compound & symmetry & functional & lowest Γ-point phonon frequency excluding acoustic modes (imaginary reported as negative) [cm^-1] \\
\hline
hexagonal YSn2 & P6/mmm & GGA-PBEsol & 35.10 \\
cubic WMnFeAl & F-43m & GGA-PBEsol & 188.1 \\